{"formula": "trigonal As2 B7 In1 P6", "sg": "No. 156", "xc": "r²SCAN+D3(BJ)", "lattice constant a [Å]": 3.176, "lattice constant c [Å]": 24.81, "density [g/cm³]": 4.031, "mean distance to the nearest neighbour [Å]": 2.011, "shortest distance from P to its first shell of neighbours [Å]": 1.942, "longest distance from P to its first shell of neighbours [Å]": 1.977}
{"formula": "NiCo2CuSn4", "sg": "C2/m", "xc": "DFT-PBEsol", "elastic Debye temperature [K]": 315.6}